Task: estimate the HSEsol result for BrCl5KNa2Y [#1] (remark: doubtful: it includes the strain energy of another functional's geometry).
Answer: energy of mixing from KNa2YCl6 and KNa2YBr6 in the R3 structure -0.907 meV/atom

Q: What does LDA give for Br5ClKNa2Y [#1] (remark: doubtful: it includes the strain energy of another functional's geometry)?
A: The energy of mixing from KNa2YCl6 and KNa2YBr6 in the R3 structure is -1.458 meV/atom.